DFT results

Calculations on KLiTiF6 (#149) with HSE06 yield a calculated band-gap energy of 7.3 eV. Calculations on Ba2AgAu (#11) with r2SCAN yield a Fermi-level density of states g(EF) in the presence of SOC of 0.61 per eV per atom. Calculations on 119Sn Mössbauer spectroscopy of BaPtAuSn2 (#129) with r2SCAN yield a ⟨δ⟩ relative to CaSnO3 or SnO2 of 1.89 mm/s. With r2SCAN shifted to the HSE06 gap+SOC, we obtain for PbGa2Br4 (#65) a static refractive index n(0) of 2.37, an electronic contribution to the dielectric constant of 5.60, a RI at 589 nm of 2.63, an optical anisotropy Δn in the long-wavelength limit of 0.053, a Δn at 589 nm of 0.057 and a direct absorption onset at α = 1 μm⁻¹ of 2.05 eV.